Zn-site-doped ZnO (P63mc, [In]/([In]+[Zn]) = 6.25%, N_In = 2.6×10²¹ cm⁻³), periodic charge-neutral doping, pristine r2SCAN lattice constants, SOC not included
functional: LAK on r2SCAN geometries
remark: not checked against measurements
band velocity relative to the undoped band's (corrected for the array's band folding, at the Fermi surface): 0.96
spectral weight kept by the unfolded band (at the Fermi surface): 88 %
share of the band on In (at the Fermi surface): 16 %
share of the band on the replaced atom before doping (at the Fermi surface): 2.7 %